Simulation summary

formula, space group, method, formation energy [eV per atom], observed
Zr-Co-Ga compound ZrCoGa, P6̄2m, r2SCAN, -0.53, -
Au-Tl compound AuTl₃, Pm3̄m, r2SCAN, 0.06, -
Sr₂Cu₃O₄Br₂, I4/mmm, PBE, -1.43, -
LiCrO(SO4), C2/c, r2SCAN+U, -1.93, -
potassium sodium tantalum oxide (KNaTa₂O₆), Fm3̄m, r2SCAN, -2.90, -
Cs-Sr-Tl-Sn compound Cs₃SrTlSn₃, Cmc2₁, r2SCAN, -0.42, -
Mg3CrN4, Pmn21, r2SCAN, -0.88, -
P4S6, P21/m, r2SCAN+D4, -0.20, "P2S3 (phase not stated): formation enthalpy = -19.2 kcal/mol, or -0.167 eV/atom (298 K)"